r2SCAN run on Ca₅Ni in Pnma finished: bare plasma frequency ωpl = 2.44 eV, root mean square (RMS) electron velocity on the Fermi surface = 3.16 ×10⁵ m/s, figure of merit ρ0λ = 28.1 ×10⁻¹⁶ Ω m², minimum plasma energy ħω_p = 2.30 eV, largest principal plasma frequency = 2.65 eV, electrical resistivity times electron mean free path (ρ·λ) for transport along the best axis = 24.6 ×10⁻¹⁶ Ω m²
HSE06 run on Co₂TeO₆ in P4₂/mnm finished: calculated smallest valence-to-conduction band separation at the same k-point = 2.95 eV, calculated band gap with SOC = 2.93 eV
r2SCAN run on KPdSn in C2/m finished: R at λ = 450 nm = 48 %, R at λ = 550 nm = 52 %, R at λ = 633 nm = 52 %, R at λ = 650 nm = 52 %
r2SCAN run on langbeinite-type Rb₂Ca₂(SO₄)₃ finished: formation energy = -2.26 eV per atom